{"compound": "TaTi3O8", "space_group": "#148", "method": "r²SCAN", "ΔEf [eV/atom]": -3.05}
{"compound": "B1 LaP", "method": "r²SCAN", "remark": "without LO-TO splitting", "maximum zone-center phonon frequency (no LO-TO splitting) [1/cm]": 158}
{"compound": "KNiO6I", "space_group": "#149", "system": "+1.2% [0001] uniaxial strain", "method": "HSE06", "theoretical band-gap energy [eV]": 3.26}
{"compound": "MgAl2SnO6", "space_group": "#164", "system": "external pressure of 6 GPa", "method": "HSE06+D3", "ΔV/V0 [%]": -7.200}
{"compound": "SnGaBr5", "space_group": "#71", "method": "revM06", "theoretical band-gap energy [eV]": 2.52}
{"compound": "VMnIrRh", "space_group": "Pmmm", "method": "r2SCAN+rVV10", "remark": "doubtful", "average DOS within approximately ±0.2 eV of the Fermi level [states/eV per atom]": 0.918, "Fermi-surface average of vF [10⁵ m/s]": 3.615, "spin polarization near the Fermi level [%]": -32.53, "largest local spin magnetic moment μ_spin [Bohr magnetons]": 3.354, "orbital magnetic moment of the most magnetic element [Bohr magnetons]": 0.027}
{"compound": "Se2O", "space_group": "#5", "method": "r2SCAN+D3(BJ)", "crystal density [g/cc]": 4.825, "⟨dNN⟩ [Å]": 1.870, "cell length a [Å]": 6.766, "cell parameter along the b axis [Å]": 4.111, "c-axis length [Å]": 4.305, "angle β between the conventional lattice vectors a and c [deg]": 90.45}
{"compound": "Pt2Ni3AgAl6", "space_group": "#38", "method": "r²SCAN", "ΔEf [eV/atom]": -0.67}